Simulation summary

LiAlSiS4 [Pc, no. 7]
functional: r²SCAN
density: 2.13 g/cm³
energy above competing phases: 19 meV/atom
cohesive energy: 4.24 eV/atom